V4GaSiN2 (space group P-6m2)
functional: PBEsol+DMFT
largest long-lived d-shell local moment in the paramagnetic state: 0.263 μB
maximum instantaneous local moment of a d shell: 1.847 μB

FeNi7 (space group I4/mmm)
functional: PBEsol+DMFT
largest long-lived d-shell local moment in the paramagnetic state: 2.489 μB
maximum instantaneous local moment of a d shell: 2.726 μB

iron silicide Fe5Si3 (space group Im-3m, cubic)
functional: PBEsol+DMFT
largest long-lived d-shell local moment in the paramagnetic state: 2.218 μB
maximum instantaneous local moment of a d shell: 2.510 μB

B2 CoGa (space group Pm-3m), Ge substituting for Co, 1 in 16
functional: PBEsol+DMFT
largest long-lived d-shell local moment in the paramagnetic state: 0.315 μB
maximum instantaneous local moment of a d shell: 1.401 μB

ScTiRu6B (space group F-43m)
functional: PBEsol+DMFT
largest long-lived d-shell local moment in the paramagnetic state: 0.154 μB
maximum instantaneous local moment of a d shell: 1.566 μB
m*/m_band: 1.187

magnesium vanadium oxide MgVO3 (space group Cmcm, orthorhombic), Si incorporated on the Mg sublattice (Si(Mg)), 1 of 6 replaced
functional: PBEsol+DMFT
largest long-lived d-shell local moment in the paramagnetic state: 1.959 μB
maximum instantaneous local moment of a d shell: 2.196 μB

sodium titanium oxide NaTi2O4 (space group Fd-3m, cubic), neutral missing Ti atom (V(Ti)), 28-atom host supercell
functional: PBEsol+DMFT
largest long-lived d-shell local moment in the paramagnetic state: 0.000 μB
maximum instantaneous local moment of a d shell: 1.175 μB

Mn-Co compound Mn3Co (space group Fm-3m, cubic)
functional: PBEsol+DMFT
largest long-lived d-shell local moment in the paramagnetic state: 3.423 μB
maximum instantaneous local moment of a d shell: 3.615 μB

Co3PdNi4 (space group Pmm2)
functional: PBEsol+DMFT
largest long-lived d-shell local moment in the paramagnetic state: 1.344 μB
maximum instantaneous local moment of a d shell: 1.781 μB

Ti-Ag-In compound TiAgIn, (11-20)-cut slab, around 9 angstroms thick, outermost silver swapped out for mercury
functional: PBEsol+DMFT
largest long-lived d-shell local moment in the paramagnetic state: 0.516 μB
maximum instantaneous local moment of a d shell: 1.773 μB
m*/m_band: 1.394

Sr-Mn-Bi compound SrMnBi2 (space group C2, monoclinic), neutral missing Mn atom (V(Mn)) (site 1 of 2), 32-atom host supercell
functional: PBEsol+DMFT
largest long-lived d-shell local moment in the paramagnetic state: 4.648 μB
maximum instantaneous local moment of a d shell: 4.690 μB

ordered Ba0.5Sr0.5V2MoO8 (space group C2/m, monoclinic)
functional: PBEsol+DMFT
largest long-lived d-shell local moment in the paramagnetic state: 1.311 μB
maximum instantaneous local moment of a d shell: 1.919 μB

Tl2TiFCl4 (space group P4/mmm)
functional: PBEsol+DMFT
largest long-lived d-shell local moment in the paramagnetic state: 0.982 μB
maximum instantaneous local moment of a d shell: 1.321 μB

Mg2Si (magnesium silicide) (space group Fm-3m, cubic), Nb incorporated on the Mg sublattice (Nb(Mg)), x_Nb = 2.5%
functional: PBEsol+DMFT
largest long-lived d-shell local moment in the paramagnetic state: 1.188 μB
maximum instantaneous local moment of a d shell: 2.073 μB

scandium titanium germanide ScTiGe (space group P4/nmm, tetragonal)
functional: PBEsol+DMFT
largest long-lived d-shell local moment in the paramagnetic state: 0.298 μB
maximum instantaneous local moment of a d shell: 1.663 μB
m*/m_band: 1.214

Mn-Ru-Co-Sn compound MnRuCoSn (space group F-43m, cubic), neutral antisite Co on the Ru sublattice (Co(Ru)), 32-atom host supercell
functional: PBEsol+DMFT
largest long-lived d-shell local moment in the paramagnetic state: 3.597 μB
maximum instantaneous local moment of a d shell: 3.747 μB

MnNi4Si4Ge2 (space group C2, monoclinic)
functional: PBEsol+DMFT
largest long-lived d-shell local moment in the paramagnetic state: 3.668 μB
maximum instantaneous local moment of a d shell: 3.793 μB

L12 CrPt3 (space group Pm-3m, cubic), (111) facet, slab thickness = 8.9 Å
functional: PBEsol+DMFT
largest long-lived d-shell local moment in the paramagnetic state: 4.110 μB
maximum instantaneous local moment of a d shell: 4.234 μB

silver ruthenium bromide Ag2RuBr6 (space group R-3, rhombohedral), isolated sheet, 2 monolayers
functional: PBEsol+DMFT
largest long-lived d-shell local moment in the paramagnetic state: 1.780 μB
maximum instantaneous local moment of a d shell: 2.173 μB

manganese rhodium sulfide MnRh2S4 (space group I4_1/amd, tetragonal), Al incorporated on the Rh sublattice (Al(Rh)), 1 of 8 replaced
functional: PBEsol+DMFT
largest long-lived d-shell local moment in the paramagnetic state: 4.692 μB
maximum instantaneous local moment of a d shell: 4.728 μB

aluminum vanadium niobium oxide AlVNb2O8 (space group Cm, monoclinic)
functional: PBEsol+DMFT
largest long-lived d-shell local moment in the paramagnetic state: 1.903 μB
maximum instantaneous local moment of a d shell: 2.132 μB

ferberite (iron tungstate) (space group P2/c, monoclinic), (001) facet, slab thickness = 9.8 Å
functional: PBEsol+DMFT
largest long-lived d-shell local moment in the paramagnetic state: 3.814 μB
maximum instantaneous local moment of a d shell: 3.842 μB

Mo-Mn-Ga compound MoMn2Ga (space group P4/mmm, tetragonal), W incorporated on the Mo sublattice (W(Mo)), x_W = 12.5%
functional: PBEsol+DMFT
largest long-lived d-shell local moment in the paramagnetic state: 0.727 μB
maximum instantaneous local moment of a d shell: 2.106 μB

TiTaNiAl5 (space group P4/mmm), Cd substituting for Al (next to 8 Al and 4 Ta), 1 in 20
functional: PBEsol+DMFT
largest long-lived d-shell local moment in the paramagnetic state: 0.475 μB
maximum instantaneous local moment of a d shell: 1.707 μB